Simulation summary

alpha-quartz silicon dioxide (P3_221), substitutional Al impurity at the Si site, charge +1, spin 1, about C2 symmetry, nucleus: Si with 4 O at 1.60 to 1.61 Å, 3.73 Å from the atom with the most spin, mean of 2 alike by r2SCAN on HSE06 geometries (remark: HSE06, which gave the structure, may spread the hole too far; the isotropic part lacks core polarization) → isotropic ²⁹Si hyperfine coupling a 3.35 MHz, axial ²⁹Si hyperfine coupling b (A∥ = a + 2b) -0.28 MHz
beta-trisilicon tetranitride, substitutional C impurity at the Si site, charge -3, spin 1/2, about C1 symmetry, nucleus: Si with 4 N at 1.71 to 2.13 Å and 1 C at 1.94 Å, 1.94 Å from the atom with the most spin by r2SCAN on HSE06 geometries (remark: this charge is never the stable one; the isotropic part lacks core polarization) → isotropic ²⁹Si hyperfine coupling a 31.9 MHz, axial ²⁹Si hyperfine coupling b (A∥ = a + 2b) 1.94 MHz
elemental silicon, C interstitial, charge +1, spin 1/2, about C2v symmetry, nucleus: Si with 1 C at 1.85 Å and 3 Si at 2.34 to 2.45 Å, 1.85 Å from the atom with the most spin, mean of 2 alike by DD-PBE0 on HSE06 geometries (remark: the isotropic part lacks core polarization) → isotropic ²⁹Si hyperfine coupling a 24.1 MHz, axial ²⁹Si hyperfine coupling b (A∥ = a + 2b) 0.58 MHz
4H-carborundum, pair made of a N interstitial and a N interstitial, 4H polytype, charge +1, spin 1/2, about C1 symmetry, nucleus: Si with 4 C at 1.85 to 1.90 Å, 2.78 Å from the atom with the most spin by DFT-HSE06 (remark: this charge is never the stable one; the isotropic part lacks core polarization) → isotropic ²⁹Si hyperfine coupling a -106 MHz, axial ²⁹Si hyperfine coupling b (A∥ = a + 2b) -14.8 MHz
sinoite (disilicon dinitride oxide), O on the N site, charge -2, spin 1/2, about C1 symmetry, nucleus: Si with 2 O at 1.71 to 1.75 Å and 2 N at 1.75 to 1.81 Å, 2.83 Å from the atom with the most spin by DFT-HSE06 (remark: this charge is never the stable one; the isotropic part lacks core polarization) → isotropic ²⁹Si hyperfine coupling a -327 MHz, axial ²⁹Si hyperfine coupling b (A∥ = a + 2b) -19.9 MHz
zincblende Si0.5Ge0.5, silicon–germanium divacancy, an ordered alloy, charge -3, spin 1/2, about C1 symmetry, nucleus: Si with 3 Ge at 2.41 to 2.51 Å, 4.28 Å from the atom with the most spin by DD-PBE0 on HSE06 geometries (remark: sensitive to the k-mesh; rough, as it's sensitive to the k-mesh; the isotropic part lacks core polarization) → isotropic ²⁹Si hyperfine coupling a -69.8 MHz, axial ²⁹Si hyperfine coupling b (A∥ = a + 2b) -5.82 MHz